Calculated properties

Compound & System & Theory & Remark & Shortest bond from adsorbate H to surface Ni [Å] & Shortest bond from adsorbate H to surface Al [Å] \\
\hline
H adatom on Al/Ni-terminated NiAl(110) with 3.2 CH$_{2}$CHCH$_{2}$ per nm² preadsorbed & 0.94 nm² surface supercell & rev-vdW-DF2 & the layer rearranges into a lower form than its reference & 1.68 & 1.98 \\